First-principles data

DFT (PBE) run on GeCo (space group Pm-3m), spins ferromagnetic finished: net magnetic moment μ = 0.43 μ_B/atom
DFT (PBEsol) run on rhombohedral TiV₂RuO₆ (space group R3, No. 146) finished: net magnetic moment μ = 0.40 μ_B/atom
DFT-LDA run on NiCl₂, isolated sheet finished: net magnetic moment μ = 0.67 μ_B/atom
PW91 run on cubic TiAg (space group Pm3̄m, No. 221), on the lattice of MgAg finished: net magnetic moment μ = 0.57 μ_B/atom
PBE+U run on monoclinic LaV₃O₉ (space group P2₁/m, No. 11) finished: net magnetic moment μ = 0.00 μ_B/atom
DFT (PBE) run on rhombohedral Ba₂LaIrO₆ (space group R3̄, No. 148), -1.2% biaxial strain in the (0001) plane finished: net magnetic moment μ = 0.20 μ_B/atom
revTPSS run on MoCrSb4 (space group P2/m) finished: net magnetic moment μ = 0.00 μ_B/atom
PBE+U run on monoclinic MgCdFeF₆ (space group C2/c, No. 15) finished: net magnetic moment μ = 0.44 μ_B/atom
r2SCAN meta-GGA run on orthorhombic FeCuBC (space group Amm2, No. 38) (remark: not the ground state) finished: net magnetic moment μ = 0.49 μ_B/atom
DFT (PBE) run on orthorhombic MoFe₂B₄ (space group Immm, No. 71), +0.75% biaxial strain in the (100) plane finished: net magnetic moment μ = 0.21 μ_B/atom
PW91 run on ZrAl3-type MnPd₃, spins alternating (100) planes finished: net magnetic moment μ = 0.00 μ_B/atom
PBE+U run on triclinic Sr₃Ti₄V₂O₁₅ (space group P1, No. 1) finished: net magnetic moment μ = 0.08 μ_B/atom
HSEsol run on tetragonal HgBa₂CoO₄ (space group P4/mmm, No. 123), +1.5% uniaxial strain along [100] finished: net magnetic moment μ = 0.37 μ_B/atom
r2SCAN meta-GGA run on SnFe3Mn4O12 (space group Im-3) finished: net magnetic moment μ = 0.00 μ_B/atom
PBE+U run on CoVBiO6 (space group P42nm) finished: net magnetic moment μ = 0.56 μ_B/atom
vdW-DF-C09 run on tetragonal FeIr₂Ni (space group P4/mmm, No. 123) (remark: not the ground state) finished: net magnetic moment μ = 0.84 μ_B/atom
rev-vdW-DF2 run on NiBrI (space group R3m), +4.5% biaxial strain in the (0001) plane finished: net magnetic moment μ = 0.00 μ_B/atom
r²SCAN+rVV10 run on hexagonal GaVS₂Se₂ (space group P6̄m2, No. 187) finished: net magnetic moment μ = 0.27 μ_B/atom
HSE06 hybrid DFT run on CuCl2, sheet, +3% uniaxial strain in its plane, at right angles to a shortest lattice vector, other dimensions held (remark: doubtful) finished: net magnetic moment μ = 0.33 μ_B/atom
DFT (PBEsol) run on TiTaO4 (space group Cmmm) finished: net magnetic moment μ = 0.10 μ_B/atom
DFT (PBEsol) run on orthorhombic CoFe₃B₂ (space group Fmm2, No. 42) finished: net magnetic moment μ = 1.09 μ_B/atom
optB86b-vdW run on orthorhombic Mn₂Co (space group Fmmm, No. 69) finished: net magnetic moment μ = 1.18 μ_B/atom
PBE+U run on tetragonal Mg₂CoSi₂O₇ (space group P4̄2₁m, No. 113) finished: net magnetic moment μ = 0.00 μ_B/atom
DFT (PBEsol) run on Ca2VPtO6 (space group C2/m) finished: net magnetic moment μ = 0.10 μ_B/atom